Simulation summary

With r²SCAN+rVV10, we obtain for β-SnF2 a highest vibration at Γ, without the longitudinal shift of 450 cm⁻¹, a strongest Raman line between 120 and 400 cm⁻¹ of 363 cm⁻¹, a scattering efficiency of the strongest Raman line between 120 and 400 cm⁻¹ of 108.4 10⁻⁹ per cm and steradian, a scattering efficiency of all the Raman lines between 120 and 400 cm⁻¹, longitudinal ones aside of 161.7 10⁻⁹ per cm and steradian and a share of the strongest Raman line between 120 and 400 cm⁻¹ in the spectrum's area of 26 %.

With r²SCAN+rVV10, we obtain for ReSnAs [C2/m, monoclinic] a density of 11.67 g/cm³, an energy above competing phases of 110 meV/atom, a cohesive energy of 4.83 eV/atom and a states at Fermi level of 0.05 per eV per atom.

With DFT (r2SCAN), we obtain for β-MgH2 [Pa-3, cubic] (temperature: 300, carriers: holes, doping: 19) a mobility of holes at 300 K by AMSET along the second-best axis of 74 cm²/(V s), a share of polar phonons in the pure crystal's scattering of holes at 300 K of 99 %, a rate at which polar phonons scatter holes in the pure crystal at 300 K of 32.3 per ps, a mobility with 10¹⁹ holes per cm³ at 300 K by AMSET of 80 cm²/(V s), a conductivity with 10¹⁹ holes per cm³ at 300 K by AMSET of 128 S/cm and a peak figure of merit with holes at 300 K for an assumed lattice of 0.16.

Calculations on PbAcO2Cl [Cmcm, orthorhombic] with r²SCAN, of the electrons alone, at long wavelengths yield a refractive index of 2.095 and a birefringence of 0.058.

Calculations on AgNO3 [Pbca] with r²SCAN+rVV10 yield a computed band gap of 2.40 eV.

With Boltzmann equation in PET-MAD, on a structure that the potential relaxed and DFT didn't, we obtain for tetragonal LaVO4 (temperature: 300) a mean lattice thermal conductivity at 300 K by the Boltzmann equation in a learned potential of 6.87 W/(m K), a lattice thermal conductivity in its best direction at 300 K by the Boltzmann equation in a learned potential of 9.38 W/(m K), a lattice thermal conductivity in its worst direction at 300 K by the Boltzmann equation in a learned potential of 5.61 W/(m K), a ratio of the best direction's lattice thermal conductivity to the worst's at 300 K by the Boltzmann equation in a learned potential of 1.67, a mean lattice thermal conductivity with one isotope of each element at 300 K by the Boltzmann equation in a learned potential of 6.87 W/(m K) and a mean width of the phonons, as a share of their frequency, at 300 K by the Boltzmann equation in a learned potential of 2.0 %.

With a calculation of effective masses (r²SCAN on HSE06's structure, without spin-orbit coupling), we obtain for α-CdP2 a hole mass in the lightest direction of 0.50 mₑ, a hole mass in the heaviest direction of 1.28 mₑ, a holes' distance to the next band at their edge of 0.40 eV, an electrons' least distance to the next band, among the states near their edge of 0.00 eV, a holes' least distance to the next band, among the states near their edge of 0.07 eV and a mean mass of the heavier carrier in r2SCAN of 0.66 mₑ.

With strained cells' levels (r²SCAN, without spin-orbit coupling), we obtain for Mg2GeO4 [Pnma] (temperature: 300, bands: hse06, carriers: electrons, doping: 19) an electrons' deformation potential of 3.2 eV.

Calculations on Pt2BiSb [P-6m2] with r²SCAN, for the best-conducting or the mean polarisation yield an energy of the lowest plasmon for the best-conducting or the mean polarisation of 15.07 eV.

Calculations on Rb2ZrOS2 [Cmcm, orthorhombic] with r²SCAN+rVV10 yield a net magnetic moment of 0.00 μB per atom.

Calculations on KTi4S8 [I4/m, tetragonal] with r²SCAN+rVV10, from the Fermi surface yield a mean plasma frequency of 1.74 eV.

With DFT (r2SCAN), we obtain for Ag3CuCl4 [P-43m, cubic] a volume of 24.7 Å³ per atom.